Calculated properties

[r²SCAN+rVV10] SrAc2Se4 (space group I-42d): energy of formation = -2.41 eV/atom
[r²SCAN+U] Fe2Cr3O12 (space group P21/c): energy of formation = -1.63 eV/atom
[DFT-r2SCAN] RaSi7P10 (space group P1): energy of formation = -0.36 eV/atom
[r²SCAN+rVV10] C17H19ClO (space group P-1): energy of formation = -0.12 eV/atom
[DFT-r2SCAN] CuMg14AlO16 (space group P4/mmm): energy of formation = -2.82 eV/atom
[DFT-r2SCAN] Co5Al4Ge (space group P4/mmm): energy of formation = -0.41 eV/atom
[DFT-r2SCAN] La4Ge5Si2 (space group P2/m): energy of formation = -0.79 eV/atom
[DFT-r2SCAN] KNaNb2O6 (space group Pm): energy of formation = -2.75 eV/atom